TiNb₅ in P6̄m2 / PET-OMat-S (machine-learned potential) (remark: doubtful: the cell and its end members may not have kept one structure) / enthalpy of mixing ΔH_mix with respect to pure P6/mmm titanium and P6/mmm niobium 6.317 meV/atom